First-principles data

Calculations on Ag incorporated on the Ni sublattice (Ag_{Ni}) (site 4 of 6) in Ni8GeSi7 (Cm) (12.5% Ag-doped) with r²SCAN (remark: doubtful) yield a unit-cell parameter b of 6.753 angstrom.
Calculations on Fe2Ni (110) (I4/mmm) (3.5-Å-thick slab) with GGA-PBEsol yield a vacuum work function of 4.6 eV.